Simulation summary

Ni4PtCoMn4 (space group P4/m, no. 83), +1% (001) biaxial strain; r²SCAN (remark: not the ground state; doubtful: the run may have ended in a false, metastable or unconverged electronic or spin state); net magnetization: 1.92 μ_B/atom
TiNi6Zn (space group P-6m2); r²SCAN; net magnetization: 0.11 μ_B/atom
NiPt2Fe (space group P4/mmm, no. 123), under biaxial strain of +1.5% in the (001) plane, other dimensions fixed; HISS; net magnetization: 1.44 μ_B/atom
Al6AgNi2Co6 (space group Fmmm, no. 69); r²SCAN; net magnetization: 0.58 μ_B/atom
PtMn3 (space group P-4m2, no. 115), +1.5% (100) biaxial strain; GGA-PBEsol; net magnetization: 0.00 μ_B/atom
OsPd8 (space group I4/mmm); LDA; net magnetization: 0.00 μ_B/atom
RbMgCrCl6 (space group P312); HSE06; net magnetization: 0.33 μ_B/atom
Au4V (space group C2/m, no. 12); rMS-RPBEl; net magnetization: 0.00 μ_B/atom [experiment: Au4V (phase not stated): saturation moment per atom 0.166 μB (4.2 K, at 44 kOe, ordered by annealing under compression)]
MnYC2 (space group Cmcm, no. 63), 90° spin spiral; LDA; net magnetization: 0.00 μ_B/atom
NiPt4Mn3 (space group Cmmm, no. 65), uniaxial strain ε = +3.6% along [100]; SOGGA; net magnetization: 0.00 μ_B/atom
VNaCs2I6 (space group P-3m1, no. 164), +1.5% [1-100]/[0001] shear strain; GGA-PBEsol; net magnetization: 0.20 μ_B/atom
Pu5Si3 (space group I4/mcm, no. 140); LDA (VWN); net magnetization: 3.38 μ_B/atom